Calculated properties

tetragonal ScIn2 (space group I41/amd)
functional: DFT-r2SCAN
shear modulus: 37.2 GPa
Young's modulus: 94.5 GPa
Poisson ratio: 0.27
density: 6.72 g/cm³
hydrostatic bulk modulus: 68.3 GPa
universal anisotropy index: 0.16

tetragonal LiCd2AlTe4 (space group I-4)
functional: r2SCAN+rVV10
distance to the next valence band: 0.00 eV

tetragonal Al2AsP (space group I-42d)
functional: DFT-r2SCAN
gap slope with pressure: -18.4 meV/GPa
calculated gap slope with log volume: 1.53 eV
calculated least direct gap slope with log volume: 1.53 eV
hydrostatic bulk modulus: 83.1 GPa

trigonal CsKCeBr6 (space group P-31c)
functional: r2SCAN+rVV10
volume: 42.8 Å³ per atom